| Formula | Symmetry | System | Method | Remark | Result |
|---|---|---|---|---|---|
| RuSi | Pm-3m | K on Ru's site | r²SCAN | - | partial charge on potassium from Bader analysis 0.43 e; atomic magnetic moment of potassium 0 μ_B; relaxation volume 14.3 Å³; minimum K-Si distance 2.68 Å; minimum K-Ru distance 2.97 Å |
| IGZO | - | primary knock-on oxygen atom, layered, Ga/Zn-ordered, axes b < a < c, PKA bonded to 1 Ga and 3 In, 182-atom supercell, 0 K, recoil ~3° off [010], 43° from the closest bond direction, impact parameter 0.2 Å to the O atom 3.3 Å ahead, single trajectory, recoil energy 15.7 eV | r²SCAN molecular dynamics | may be off, as a trajectory didn't conserve energy well; may depend on the k-points and the cell's size | PE at 312.19 fs, referenced to the perfect lattice 9.30 eV |
| NH2 on GaN(0001) with 0.75 Cl per top Ga atom | - | molecularly adsorbed at 0.95 per nm² | r²SCAN+rVV10 | distant slab atoms move, so it may depend on the cell's size; the slab has an unscreened polarization field | closest bonding distance of adsorbate N to surface Ga 1.93 Å; shortest H···Cl hydrogen-bond distance (adsorbate N-H donor) 2.38 Å; largest Δr(N–H) upon adsorption -0.010 Å |
| α-Al2O3(0001) hydroxylated to 15.3 bridging OH/nm² | - | reaction O-AlMeCl* + O → O-AlCl(CH2)* + OH (hydrogen abstraction by a radical; following O-H* + AlMe2Cl → O-AlMeCl* + CH4; the grafted Al is bonded to one O and two OH of the surface), cell area 1.37 nm² | rev-vdW-DF2//r²SCAN+rVV10 | not checked against measurements | energy barrier relative to the adsorbed reactants 0.23 eV; E(TS) − E(separated reactants) -0.52 eV; activation barrier for the reverse reaction, starting from the adsorbed products 0.69 eV; overall activation energy (maximum energy increase from any state to any later state, including desorption) 0.89 eV |
| non-crystalline In–Ga–Zn oxide with [In]:[Ga]:[Zn] = 4:1:1 | - | In atom (bonded to 5 O; 3.36 Å from the defect) at an O vacancy holding two H (charge 0; as two H on metals; the missing O was bonded to 4 In; nearest metals In at 2.1 Å, In at 2.2 Å, In at 2.3 Å, In at 2.4 Å and Ga at 3.2 Å) | r²SCAN | not checked against measurements; a learned potential made the glass; with the core hole its sign may differ | initial-state ΔBE(In 1s) vs. the In mean in the defect-free film 0.05 eV; initial-state In 1s core-level binding energy shift relative to the same atom in the defect-free structure 0.04 eV |
| amorphous HfO2 on amorphous InGaZnO4 | - | In atom (bonded to 4 O at 2.03 to 2.12 Å; 3.4 Å from the defect's centre; 5.6 Å into the amorphous InGaZnO4 from the other interface) at an O vacancy (charge +2; 6.3 Å into the amorphous InGaZnO4 from the interface) in a stack | HSE06 ΔSCF | atoms' shifts narrowly missed their lab check; one small model of the interface; includes a wider rearrangement of the stack; atoms move off their sites | In 3d BE shift vs. the same atom without the defect 0.92 eV |
| the second transition state in the aqueous cleavage of the Si-N bond of Si(NHSiH3)2(OH)-NHSiH3 (a cluster model of silicon nitride) by HO2⁻ (keeping its O-O bond) | - | 3 further explicit waters, etchant at 1 mol/L, associative path; at this point: H transfer | ωB97M-V/SMD//B3LYP-D4 | - | Wiberg bond order between the central Si and the leaving N 0.75; IAO charge on the central Si atom 1.73 e; leaving N atom charge (IAO) -1.16 e |
| otherwise H-covered Si(001)-2×1 | - | band of the C-Si stretch of SiH2 bonded to C and Cl (mixed with the Si-C stretch of C bonded to four Si; one mode per cell) at the reacting site after the step SiH2Cl2(g) → SiH2Cl* + Cl* (at the two atoms of one dimer (bare Si and bare C)), 2.4 nm² cell | GGA-PBEsol | the product may have lower forms | vibrational frequency in the harmonic approximation 769 1/cm |
| F⁻-induced Si–N bond scission in the SiBN model cluster SiF3-NHBH2 in water | - | associative attack at 1 molar etchant, with 3 more water molecules included explicitly | ωB97M-V/C-PCM//B3LYP-D4 | this method missed its lab check; no saddle was found, so a constrained structure stands in for it | free energy of the Si–F bond-forming transition state TS1 relative to the isolated reactants at 25 °C 26.5 kJ/mol |
| tetragonal hafnium dioxide | - | La substituting for Hf | DD-RSH-CAM | - | La off-site displacement, q = +1 0.09 Å |
| bixbyite indium sesquioxide | - | Mo substituting for In, charge +2, spin 1/2, on the In site with 6 O at a mean 2.19 Å, about C2 symmetry, nucleus: Mo with 6 O at 1.87 to 2.19 Å, part of the defect and with the most spin | r²SCAN on HSE06 geometries | transition-metal guests' couplings missed their lab check; the orbital term is left out, and may be large | A_iso(⁹⁵Mo) 80.6 MHz; anisotropic ⁹⁵Mo hyperfine constant b (A∥ = a + 2b) 31.4 MHz |
| amorphous InGaO_x (In/Ga = 3/1) | - | Ga atom (bonded to 4 O at 1.83 to 1.89 Å), defect-free quenched configuration #8 | r²SCAN with semicore states | such values missed their lab check; a learned potential made the glass | C_Q(⁷¹Ga) 27.1 MHz |
| cleavage by HF with H3PO4 of the Si–O bond of Si(NH2)2(OH)–OSiH3, a silicon oxynitride cluster, in aqueous medium | - | associative route in 1 M pre-associated etchant with 3 extra explicit solvent waters | PBE0-D3(BJ)/SMD//B3LYP-D4 | this method missed its lab check; no saddle was found, so a constrained structure stands in for it | free energy of the Si–F bond-forming transition state TS1 relative to the isolated reactants at 25 °C -0.7 kJ/mol |
| gallium(III) arsenide | - | Si substituting for Ga adjacent to a vacancy on the Ga sublattice, charge -1, spin 1/2, about C1 symmetry, nucleus: As with 3 Ga at 2.45 Å, with the most spin | HSE | the isotropic part lacks core polarization; in a test radical the isotropic part was over 25% off the all-electron value | ⁷⁵As isotropic hfcc 436 MHz; axial hyperfine interaction parameter b for ⁷⁵As (where A∥ = a + 2b) 152 MHz |
| EtOH adsorbed on AlN(0001), with three F for every four top Al atoms | - | molecularly adsorbed at 1.00 per nm² | RPBE-D3//r²SCAN+rVV10 | not checked against measurements; the slab has an unscreened polarization field; a bond of the surface opens | Ead (negative values indicate attraction to the surface) -2.29 eV |
| C_i near the Al2O3/4H-SiC(0001) interface | - | 4.4 Å into the amorphous Al2O3 from interface 2, the C face, (000-1), of 4H-SiC against Al2O3, bonded to 1 Al + 2 O at charge +2, bonded to 3 Al + 1 O at charge -2, Fermi level at the VBM of 4H-SiC, against graphite | HSE | one site in one model; includes a wider rearrangement of the stack; not checked against measurements | E^f (q = +2) 1.25 eV; E^f (q = 0) 4.26 eV; E^f (q = -1) 6.11 eV |
| aqueous cleavage of the Si-O bond of Si(C(CH3)3)(CH3)2-OSiH3 (a cluster model of a silylated oxide or low-k film) by HF2⁻ | - | reactants plus 3 explicit H2O, etchant conc. 1 M, direct non-adduct route | ωB97M-V/SMD//B3LYP-D4 | this method missed its lab check | Eel(reactant complex) − Eel(separated reactants) -27.1 kJ/mol; ΔE_elec of the TS relative to the reactant asymptote, Si-F forms, Si-O breaks, one H transfers 44.7 kJ/mol; electronic energy ΔE of the product complex referenced to the free reactants -32.9 kJ/mol |
| amorphous GaZnO_x (Ga/Zn = 2/1) | - | O atom (bonded to 2 Ga and 1 Zn; 3.26 Å from the defect) at an O vacancy with one H 3.0 Å away (charge -1; as H on metal; the missing O was bonded to 2 Ga and 2 Zn; the metals nearest to the vacant site are Ga at 1.1 Å, Ga at 1.7 Å, Zn at 2.5 Å, Ga at 3.2 Å and Zn at 3.4 Å) | r²SCAN | not checked against measurements; a learned potential made the glass; metals trap two of the electrons; includes a lasting rearrangement of the glass; without the cell's charged background, about 0.2 eV higher per unit of positive charge; with the core hole its sign may differ | initial-state ΔBE(O 1s) vs. the O mean in the defect-free film -0.04 eV; initial-state O 1s core-level binding energy shift relative to the same atom in the defect-free structure -0.12 eV |
| unsupported 6-cation-layer HfO2 (001) slab cleaved from the monoclinic P21/c phase | - | Be-doped on Hf sites in a 2×1 cell, 1 Be and 1 O vacancy per 53 Å² cell, bare, dopants in the middle layers | r²SCAN+rVV10 | not checked against measurements; the doped film is only metastable; the k-mesh can miss a band edge | IP (surface with the higher vacuum level) 7.40 eV; IE (lower-E_vac face) 6.43 eV; EEA on the high-vacuum-level side of the film 4.10 eV; electron affinity (E_vac − EC), lower-E_vac surface 3.13 eV; calculated energy gap (counting any surface states) 3.30 eV |
| near-interfacial V_O center in the SiO2 (amorphous)/β-Ga2O3(-201) stack | - | 1.7 Å into the β-Ga2O3 from interface 2, at a site bonded to 3 Ga, Fermi level at the VBM of β-Ga2O3, against O2 molecules | r²SCAN | one site in one model; not checked against measurements | E^f (q = 0) 3.98 eV |
| adsorbate-free RuO2(110) | - | ordered monolayer of the carboxylic acid C9H18O2 (R-COOH → RCOO* + H*, R = octyl, H* on a surface anion), molecular coverage 5.1 nm⁻², 2 per periodic cell | rev-vdW-DF2 | not checked against measurements; r2SCAN+rVV10's magnetism here may be an artefact; not every molecule is bonded to the surface; protons moved, so the layer isn't quite the equation's product; without spin, though the layer may be magnetic | ΔE_rxn per molecule (vs uncoated surface + gas, negative if favourable) -2.40 eV; monolayer formation energy per unit area from the uncoated surface and the gas (negative if favourable) -12.3 eV/nm² |
| Ga2O3 in the amorphous state | - | Ga atom (neighbours O at 1.81, 1.84 and 1.87 Å; H at 1.60 Å; nearest metal Ga at 3.04 Å; 1.6 Å from the defect) at an O vacancy holding two H (charge +2; as one H on metal and a hydroxyl; the missing O was bonded to 3 Ga; nearest metals Ga at 1.8 Å, Ga at 1.9 Å, Ga at 2.3 Å, Ga at 3.0 Å and Ga at 3.7 Å) | r²SCAN | not checked against measurements; a learned potential made the glass; without the cell's charged background, about 0.2 eV higher per unit of positive charge; with the core hole its sign may differ | initial-state ΔBE(Ga 1s) vs. the Ga mean in the defect-free film 0.61 eV; initial-state Ga 1s core-level binding energy shift relative to the same atom in the defect-free structure 0.72 eV |
| ordered Hf0.5Zr0.5O2 | #7 | Al substituting for Zr adjacent to a vacancy on the O sublattice, polar orthorhombic phase, Hf and Zr in alternate (001) planes, charge 0, spin 1/2, on the O site with 2 Hf and 2 Zr at a mean 2.19 Å, about C1 symmetry, nucleus: O with 2 Hf at 2.11 to 2.19 Å and 2 Zr at 2.19 to 2.36 Å, 4.11 Å from the atom with the most spin | r²SCAN on HSE06 geometries | - | N↑ − N↓ in the atom's Voronoi cell 0.049 electrons |
| the aqueous cleavage of the Si-N bond of Si(NH2)(OH)2-NHSiH3 (a cluster model of silicon nitride) by two HF | - | 3 further explicit waters, etchant at 1 mol/L, its parts already together, associative path | r²SCAN-D4/SMD//B3LYP-D4 | this method missed its lab check | G(reactant complex) − G(separated reactants) at 25 °C -20.3 kJ/mol; Gibbs energy of activation for TS1 measured from the separated reactants (Si-F formation and H transfer, 25 °C) 1.6 kJ/mol; relative free energy ΔG of the adduct IM1 at 25 °C (separated reactants taken as zero) -47.1 kJ/mol; Gibbs free energy change from the isolated reactants to the second transition state (involving 2 H transfers) at 25 °C -30.3 kJ/mol; Gibbs energy ΔG of the 2nd intermediate (addition complex) relative to the infinitely separated reactants at 25 °C -61.9 kJ/mol; G_rel of the product complex (25 °C, reference: infinitely separated reactants) -99.5 kJ/mol |
| encounter complex for gas-phase conversion of TaH2I3 and BH3 into TaH3I2 and BH2I by ligand exchange | - | spin-zero state | ωB97X-D3(BJ) | - | S − ΣS(free reactants) at 298 K, 1 bar -158.0 J/(mol K); length of the additional Ta-B bond between the two reactants 2.20 Å; Ta-B Mayer bond order (extra bond between the reactants) 0.67; length of the additional Ta-H bond between the two reactants 1.96 Å; Ta-H Mayer bond order (extra bond between the reactants) 0.36; length of the additional H-B bond between the two reactants 1.25 Å |
| cubic metallic lead | #225 | decohesion between adjacent (100) planes, cleaved between atomic layers spaced 2.50 Å apart | r²SCAN | - | rigid decohesion energy at an opening of 0.15 Å 0.016 J/m²; rigid decohesion energy at an opening of 0.3 Å 0.055 J/m²; rigid decohesion energy at an opening of 0.45 Å 0.110 J/m²; rigid decohesion energy at an opening of 0.6 Å 0.173 J/m²; rigid decohesion energy at an opening of 0.72 Å 0.225 J/m²; rigid decohesion energy at an opening of 0.8 Å 0.261 J/m² |
| amorphous SiO2 with 4.1 OH groups/nm² | - | Si atom (in CH5OSi; bonded to H, O and C, and to O of the surface) of the adsorbed product of the step O-SiHMe(OEt)* + H2O → O-SiHMe(OH)* + EtOH (earlier: SiHMe(OEt)2 binds at O-H and loses OEt as EtOH), areal coverage of 0.69 per square nanometer | PBEsol ΔSCF on r²SCAN+rVV10 geometries | its lab check passed, but had no case like this; one small patch, and a learned potential made the glass; the surface is metastable, as it has a lower form; the product may have lower forms | Si 2p3/2 BE (vs. E_vac of the adsorbate-free surface, one-point calibration to experiment) 107.56 eV; XPS chemical shift of Si 2p3/2 from the substrate component -1.03 eV |
| aqueous oxidation of the Si-As bond of SiH2(OH)-AsH2 (a cluster model of arsenic-doped silicon) by H2O2 with F⁻ | - | stepwise oxidation by 1 molar preassociated etchant with 3 added explicit waters | ωB97M-V/C-PCM//B3LYP-D4 | this method missed its lab check | G_rel of the product complex (25 °C, reference: infinitely separated reactants) -368.0 kJ/mol |
| elementary step Mo(CO)6* → Mo(CO)5* + CO* on Mo(321) at an H precoverage of 10.8 nm⁻² | - | supercell area of 1.67 nm² | rev-vdW-DF2 | this method missed its lab check on clean surfaces' barriers; the saddle has no imaginary mode on a rigid slab; the clean surface was searched harder than the layer | transition-state energy relative to that on the clean surface, both referenced to the gas phase 1.72 eV |
| germanium | - | substitutional Cd atom, lowest-energy structure taken separately for each charge | DD-r²SCAN | - | P_min (q = 0), lowest principal value of the elastic dipole tensor Pij (P > 0 for expansion) 2.5 eV; intermediate eigenvalue of the elastic dipole tensor in charge state 0 (positive for lattice expansion) 2.5 eV; largest principal value of the elastic dipole tensor in charge state 0 (positive for lattice expansion) 10.0 eV |
| P42/nmc tetragonal HfO2:C (1.56% of anion sites) with charge-compensating V_O (1.56% of O sites) | - | relaxed lattice, Hf32CO62 simulation cell | DFT-LDA | not checked against measurements; the cell is held, and may deform if free | mean high-frequency relative permittivity 5.36 |
| amorphous InGaO_x (In/Ga = 1/1) | - | Ga atom (bonded to 4 O; 3.90 Å from the defect) at interstitial H (charge -1; as H on metal; nearest metals In at 1.8 Å, In at 2.1 Å, In at 3.1 Å, Ga at 3.3 Å and Ga at 3.3 Å) | HSE06 on r²SCAN geometries | such values missed their lab check; a learned potential made the glass; usually not the lowest form at this charge; includes a lasting rearrangement of the glass | C_Q(⁷¹Ga) 16.8 MHz |